First-principles data

PET-MAD-S 1.6 (machine-learned potential) gives WTlCl6 (F-43m) a formation energy from the elements of -1.10 eV per atom.

PET-OMat-S (machine-learned potential) predicts that KNa2Au3AsP (Cm) (Cm order) has a formation energy from the elements of -0.46 eV per atom.

PBEsol predicts that PdNiInSb (P4mm) has a formation energy from the elements of -0.19 eV per atom.

MACE-MPA-0 (machine-learned potential) predicts that Ru2ScBP (Cmcm) has a formation energy from the elements of -0.62 eV per atom.

HSE06 gives intermetallic MnAu2Ga (Fm-3m) (remark: doubtful: it includes the strain energy of another functional's geometry) a formation energy from the elements of -0.28 eV per atom.

r²SCAN predicts that vacancy-ordered double perovskite Rb2SeBr6 has a formation energy from the elements of -1.17 eV per atom.

PET-MAD-S 1.6 (machine-learned potential) gives SrHg2P2 (P-3m1) a formation energy from the elements of -0.44 eV per atom.

r2SCAN+rVV10 gives PbGeO3 (lead metagermanate) (Pmmn) a formation energy from the elements of -1.41 eV per atom.

PBEsol+SOC predicts that the gold germanide Au4Ge (P4/nbm) has a formation energy from the elements of 0.06 eV per atom.

r²SCAN predicts that intermetallic MoCu5 (P-62m) (remark: doubtful: it includes the strain energy of another functional's geometry) has a formation energy from the elements of 0.24 eV per atom.

r2SCAN+rVV10 gives NbTa5Mo6 (Immm) (remark: doubtful: it includes the strain energy of another functional's geometry) a formation energy from the elements of -0.19 eV per atom.

vdW-DF2 predicts that the vanadium cobalt germanide VCoGe2 (P4/nmm) has a formation energy from the elements of 0.09 eV per atom.

PBEsol predicts that the potassium beryllium arsenide KBe4As3 (P4/mmm) has a formation energy from the elements of -0.25 eV per atom.

HSE06 predicts that the rhodium telluride Rh3Te4 (C2/m) (remark: doubtful: it includes the strain energy of another functional's geometry) has a formation energy from the elements of -0.61 eV per atom.

LAK predicts that C2Si3 (Imma) (remark: doubtful: it includes the strain energy of another functional's geometry) has a formation energy from the elements of 0.44 eV per atom.

SevenNet-l3i5 (machine-learned potential) predicts that ordered Al0.6Ga0.4N (I-4m2) has a formation energy from the elements of -1.07 eV per atom.

MACE-MPA-0 (machine-learned potential) predicts that RuSn2 (P4/mmm) has a formation energy from the elements of -0.12 eV per atom.

PBEsol predicts that ordered Cd0.8Mg0.2S0.2Te0.8 (R3m) has a formation energy from the elements of -0.49 eV per atom.

SevenNet-l3i5 (machine-learned potential) gives intermetallic Zr2TiMo9 (Immm) a formation energy from the elements of -0.08 eV per atom.

PET-MAD-S 1.6+D3(BJ) (machine-learned potential) gives CuBSi4N4 (P-43m) a formation energy from the elements of 1.10 eV per atom.

rVV10 gives TaVSn2Se8 (P-1) a formation energy from the elements of -0.46 eV per atom.

vdW-DF-C09 predicts that CI3F3Si (C2/m) (remark: doubtful: it includes the strain energy of another functional's geometry) has a formation energy from the elements of -1.16 eV per atom.

AM05 gives the cobalt platinum nickel silicide CoPtNiSi3 (Pmm2) (remark: doubtful: it includes the strain energy of another functional's geometry) a formation energy from the elements of -0.43 eV per atom.

PET-OMAD-S (machine-learned potential) predicts that intermetallic TiTa4W5 (P4/mmm) has a formation energy from the elements of -0.04 eV per atom.